(001) orthorhombic La6P4Sn surface (space group Cmcm, No. 63), outermost layer La, subsurface P and, on the other side, outermost layer LaSn, subsurface La by r²SCAN+rVV10 -> mean surface energy 1.00 J/m², mean tensile surface stress averaged over directions 0.5 N/m
LaIn3 (space group Pm-3m), (110) surface, ending in 2 In over LaIn and, on the other side, ending in LaIn over 2 In by r2SCAN meta-GGA -> mean surface energy 0.86 J/m², mean tensile surface stress averaged over directions 0.6 N/m
(100) tetragonal La5Te4Zn surface (space group I4/m, No. 87), outermost layer Te, subsurface La and, on the other side, outermost layer LaTe, subsurface LaZn by r²SCAN+rVV10 -> mean surface energy 0.81 J/m², mean tensile surface stress averaged over directions 0.7 N/m
Cu2Al2Te3Se (space group C2), (001) surface, ending in Te over Al and, on the other side, ending in Cu over Te by r²SCAN+rVV10 -> mean surface energy 0.57 J/m², mean tensile surface stress averaged over directions 0.3 N/m
(100) monoclinic Ga2La3Ni4 surface (space group C2/m, No. 12), outermost layer La, subsurface Ni and, on the other side, outermost layer Ni, subsurface La by r2SCAN meta-GGA -> mean surface energy 1.11 J/m², mean tensile surface stress averaged over directions 0.6 N/m
(110) monoclinic Ni5O8 surface (space group C2/m, No. 12), outermost layer O, subsurface Ni and, on the other side, outermost layer O, subsurface O by r²SCAN+U -> mean surface energy 1.33 J/m², empty surface states below conduction bottom 0.45 eV, mean tensile surface stress averaged over directions 0.4 N/m
(101) tetragonal Cu2GeMgSe4 surface (space group I-42m, No. 121), outermost layer Se, subsurface Ge and, on the other side, outermost layer Cu, subsurface Se by r2SCAN meta-GGA -> mean surface energy 0.60 J/m², mean tensile surface stress averaged over directions 0.4 N/m
(001) monoclinic S7Y5 surface (space group C2/m, No. 12), outermost layer S, subsurface Y by r2SCAN meta-GGA -> mean surface energy 0.65 J/m², mean tensile surface stress averaged over directions -0.7 N/m
SrMgSi2 (space group Pnma), (100) surface, ending in Sr over Si and, on the other side, ending in Mg over Si by r2SCAN meta-GGA -> mean surface energy 0.89 J/m², mean tensile surface stress averaged over directions 1.2 N/m
(111) cubic N8Ti7W surface (space group Fm-3m, No. 225), outermost layer half a plane of Ti, subsurface 4 N by r2SCAN meta-GGA -> mean surface energy 2.99 J/m², mean tensile surface stress averaged over directions -0.3 N/m
(001) tetragonal Al2Au2Sm surface (space group P4/nmm, No. 129), outermost layer Au, subsurface 2 Al and, on the other side, outermost layer Sm, subsurface Al by r2SCAN meta-GGA -> mean surface energy 1.55 J/m², mean tensile surface stress averaged over directions 0.1 N/m
(001) orthorhombic Rh2Si3Y3 surface (space group Cmcm, No. 63), outermost layer YSi, subsurface Y and, on the other side, outermost layer Y, subsurface Rh by r2SCAN meta-GGA -> mean surface energy 1.31 J/m², mean tensile surface stress averaged over directions 1.3 N/m
(111) Heusler Pd2ScSn surface, outermost layer Sc, subsurface Pd and, on the other side, outermost layer Pd, subsurface Sn by r2SCAN meta-GGA -> mean surface energy 1.42 J/m², mean tensile surface stress averaged over directions 1.5 N/m
NiPdAs (space group P-62m), (11-21) surface, ending in NiAs over Pd and, on the other side, ending in 2 As over 2 Pd by r2SCAN meta-GGA -> mean surface energy 0.85 J/m², mean tensile surface stress averaged over directions 2.4 N/m
(100) orthorhombic disilver trioxide surface (space group Fdd2, No. 43), outermost layer half a plane of O, subsurface O and Ag by r2SCAN meta-GGA -> mean surface energy 1.15 J/m², mean tensile surface stress averaged over directions 0.4 N/m
(101) tetragonal Ba3CaZn2 surface (space group P4mm, No. 99), outermost layer Zn, subsurface Ba and, on the other side, outermost layer Zn, subsurface BaCa by r2SCAN meta-GGA -> mean surface energy 0.53 J/m², mean tensile surface stress averaged over directions 0.1 N/m
Y4Ni3Cu (space group Pmm2), (001) surface, ending in Y over Cu and, on the other side, ending in Y over Ni by r2SCAN meta-GGA -> mean surface energy 0.95 J/m², mean tensile surface stress averaged over directions 1.0 N/m
(111) Mn3NPd antiperovskite surface, outermost layer Mn3Pd, subsurface N and, on the other side, outermost layer N, subsurface Mn3Pd by r2SCAN meta-GGA -> mean surface energy 1.72 J/m², mean tensile surface stress averaged over directions 0.6 N/m
(110) cubic LaO6Y3 surface (space group Ia-3, No. 206), outermost layer YO, subsurface O and Y2O2 and, on the other side, outermost layer O, subsurface YO, O and 2 La by r2SCAN meta-GGA -> mean surface energy 1.19 J/m², filled surface states above valence top 0.24 eV, empty surface states below conduction bottom 0.92 eV, mean tensile surface stress averaged over directions 0.4 N/m
(100) cubic Ba14LiN6Na14 surface (space group Fm-3m, No. 225), outermost layer 4 Na, subsurface Ba, 4 Na and 4 Na and, on the other side, outermost layer Ba, subsurface N by r2SCAN meta-GGA -> mean surface energy 0.27 J/m², mean tensile surface stress averaged over directions 0.2 N/m
Fe3Co (space group I4/mmm), (001) surface, ending in 2 Fe over FeCo and, on the other side, ending in FeCo over 2 Fe by r2SCAN meta-GGA -> mean surface energy 2.74 J/m², mean tensile surface stress averaged over directions 2.4 N/m
AuNbS2 (space group P-6m2), (0001) surface, ending in S over Nb and, on the other side, ending in Au over S by r2SCAN meta-GGA -> mean surface energy 1.04 J/m², mean tensile surface stress averaged over directions -0.3 N/m
(102) tetragonal Ag2GaInS4 surface (space group I-4, No. 82), outermost layer Ag2InGaS3, subsurface S and, on the other side, outermost layer S, subsurface Ag2InGaS3 by r2SCAN meta-GGA -> mean surface energy 0.50 J/m², filled surface states above valence top 0.27 eV, mean tensile surface stress averaged over directions 0.2 N/m
Ni4TiGeO8 (space group F-43m), (311) surface, ending in half a plane of Ni over 4 O and Ge and, on the other side, ending in half a plane of Ni over 4 O and Ti by r²SCAN+U -> mean surface energy 1.79 J/m², filled surface states above valence top 1.01 eV, empty surface states below conduction bottom 0.83 eV, mean tensile surface stress averaged over directions 0.7 N/m